Computed values

1. monoclinic ZrO2, C-Nb pair (C_O–Nb_Zr), lowest-energy configuration for each charge state: HSE06 (remark: the supercell may bias an open shell's anisotropy; not checked against measurements) rate of change of the formation energy with equibiaxial tensile strain in (001), charge -2, Fermi level at the top of the valence band -130 meV/%, rate of change of formation energy with axial tensile strain, stress applied along [100] only, charge -2, electron chemical potential at the valence band maximum -99 meV/%
2. sinoite (Si2N2O), N-vacancy pair (N_O–V_O), lowest-energy configuration for each charge state: HSE06 (remark: the supercell may bias an open shell's anisotropy; not checked against measurements) formation energy sensitivity to equibiaxial tensile strain in the (001) plane for the defect with charge 0, ∂E_form/∂ε 154 meV/%, formation energy change per unit tensile strain under [100] uniaxial stress, defect charge 0 130 meV/%